CsAgF<sub>5</sub> (space group #12) by DFT (PBEsol) -> lowest optical phonon at the zone centre (negative if imaginary) 38.79 cm⁻¹
ordered Hf<sub>0.5</sub>Ti<sub>0.5</sub>O<sub>2</sub> (space group #141) by DFT (r2SCAN) -> density 6.662 g/cm³, mean distance to the nearest neighbour 1.848 Å, lattice constant a 6.735 Å, lattice constant c 6.382 Å, mean distance from the Ti site to its 4 nearest neighbours 1.801 Å; vs measured: Hf0.5Ti0.5O2 (Pbcn): density 7.21 g/cm³
GeSSe (space group #24) by PET-MAD-S 1.6 (machine-learned potential) -> lowest optical phonon at the zone centre (negative if imaginary) 59.95 cm⁻¹, mean lattice thermal conductivity at 300 K 4.856 W/(m K), mean lattice thermal conductivity at 300 K with a single isotope of each element 5.033 W/(m K)
Ba5SrZn2 (space group I4/mmm) by DFT (PBEsol) -> density of states within about 0.4 eV of the Fermi level 1.204 states/eV per atom, shear modulus (Hill average) 9.96 GPa, Young's modulus (Hill average) 24.13 GPa, highest zone-centre vibration of the computed cell 104.3 cm⁻¹, energy of mixing from Sr3Zn and Ba3Zn in the P4/mmm structure -1.667 meV/atom, Poisson's ratio (Hill average) 0.211
CdHgZn<sub>2</sub>Te<sub>4</sub> (space group #8) by PET-OMat-S (machine-learned potential) -> volume 32.9 Å³ per atom
InAl2N3 (space group P3m1), -1% uniaxial strain along [0001] by hybrid DFT (HSE06) -> calculated smallest direct gap 2.414 eV
CsRbNa<sub>2</sub>Cd<sub>2</sub>O<sub>4</sub> (space group #8) by MACE-MPA-0 (machine-learned potential) -> bulk modulus 38 GPa
ordered ZnSe<sub>0.125</sub>Te<sub>0.875</sub> (space group #156) by hybrid DFT (HSE06) -> calculated smallest direct gap 1.630 eV
Pt<sub>3</sub>O<sub>8</sub> (space group #148) by SevenNet-l3i5 (machine-learned potential) -> elastic constant C44 77.40 GPa, Poisson's ratio (Hill average) 0.315, longitudinal speed of sound in a polycrystal 5.281 km/s, transverse speed of sound in a polycrystal 2.745 km/s, elastic Debye temperature 406.1 K
ZrGe (space group #194) by SevenNet-0 (machine-learned potential) (remark: doubtful: it relaxed to a cell whose proportions differ from the given one's by over 8%) -> volume 20.9 Å³ per atom
BaSrPd<sub>2</sub>As<sub>2</sub> (space group #164) by DFT (r2SCAN) -> density 6.517 g/cm³, mean distance to the nearest neighbour 2.795 Å, lattice constant a 4.321 Å, lattice constant c 9.259 Å, mean distance from the Pd site to its 3 nearest neighbours 2.495 Å
ordered Ga<sub>0.5</sub>Al<sub>0.5</sub>N (space group #115), at 10 GPa by DFT (r2SCAN) -> change in volume -4.378 %
GaAl<sub>2</sub>Sb<sub>3</sub> (space group #21) by DFT-LDA -> volume 28.2 Å³ per atom
Ba<sub>2</sub>AuBi (space group #225) by DFT (r2SCAN) -> Poisson's ratio (Hill average) 0.286, longitudinal speed of sound in a polycrystal 2.650 km/s, transverse speed of sound in a polycrystal 1.450 km/s, elastic Debye temperature 145.3 K
In<sub>2</sub>Ga<sub>2</sub>AsP<sub>2</sub>Sb (space group #3), at 2 GPa by hybrid DFT (HSE06) -> calculated smallest direct gap 0.707 eV
Ti4InSnC2 (space group P-6m2) by DFT (r2SCAN) -> volume 14.9 Å³ per atom